Sc4IrZn3 [P4/mmm], neutral Zn vacancy (site 1 of 3), 32-atom cell by PBEsol => density of states within about 0.4 eV of the Fermi level 0.681 states/eV per atom